DFT results

According to r²SCAN, zinc-blende GaP (F-43m) (-1.6% biaxial strain in the (001) plane) has a mh* (harmonic average over directions) of 0.230 m0, a strain energy per atom of 5.050 meV per atom and a mean in-plane stress σ∥ (positive = tensile) of -2.547 GPa. Experiment gives unstrained GaP (sphalerite, F-43m) a hole mass of 0.67 m_e. According to mBJ, LiI (Fm-3m) (-1.5% biaxial strain in the (001) plane) has a mh* (harmonic average over directions) of 0.754 m0. At the GGA-PBEsol level, GaBP2 (R3m) shows a mh* (harmonic average over directions) of 0.260 m0, an arithmetic mean of the Voigt and Reuss shear moduli of 80.59 GPa, an E_Hill of 194.9 GPa, an elastic stiffness constant C11 of 212.6 GPa and an elastic stiffness constant C12 of 51.94 GPa. According to GGA-PBEsol, Ga2AlP2Sb (I-4m2) (on the lattice of Ga2AlP2As) has a mh* (harmonic average over directions) of 0.198 m0. At the optB88-vdW level, BN (P-6m2) (-4.5% biaxial strain in the (0001) plane) (remark: doubtful) shows a mh* (harmonic average over directions) of 0.868 m0. At the PBE+D3 level, rocksalt NaF (remark: doubtful) shows a mh* (harmonic average over directions) of 2.474 m0. At the GGA-PBEsol level, KYTe2 (R-3m) shows a mh* (harmonic average over directions) of 0.314 m0, an arithmetic mean of the Voigt and Reuss shear moduli of 18.56 GPa, an E_Hill of 46.27 GPa, an elastic stiffness constant C11 of 59.35 GPa and an elastic stiffness constant C12 of 16.12 GPa. According to RPBE, InP has a mh* (harmonic average over directions) of 0.091 m0. Experiment gives InP (F-43m) a hole mass of 0.56 m_e (300 K). At the r²SCAN level, ZnO (at 7.5 GPa) shows a mh* (harmonic average over directions) of 0.577 m0. As measured, ZnO (wurtzite, P63mc) at ambient pressure has a hole mass of 0.59 m_e (single value). At the GGA-PBEsol level, α-B6O (-3% biaxial strain in the (0001) plane) (remark: doubtful) shows a mh* (harmonic average over directions) of 0.558 m0. According to GGA-PBEsol, BaCu2Se2 (I4/mmm) (-1.5% biaxial strain in the (001) plane) (remark: doubtful: the gap is so narrow that the bands may be inverted) has a mh* (harmonic average over directions) of 0.184 m0. At the PBE+D3(BJ) level, ZnSiN2 (R3m) (+1.5% biaxial strain in the (0001) plane, other dimensions held) shows a mh* (harmonic average over directions) of 0.519 m0, a strain energy per atom of 6.171 meV per atom and a mean in-plane stress σ∥ (positive = tensile) of 6.176 GPa.